Calculated properties

At the spin-polarised G0W0 from HSE06 (with PBEsol+U's spin-orbit coupling added) level, KMn$_2$O(BO$_3$) (#5) (start: HSE06) shows a band gap by G0W0 from HSE06 with spin-orbit coupling of 4.70 eV, a splitting of the conduction edge between the spins by G0W0 from HSE06 with spin-orbit coupling of 0.00 eV and a margin from the conduction edge up to the lowest empty d level by G0W0 from HSE06 with spin-orbit coupling of 3.04 eV.